{"compound": "rock-salt LiCl", "space_group": "#225", "method": "r2SCAN+D4", "a [Å]": 5.092, "experimental value": "a = 5.15 Å (rock salt)"}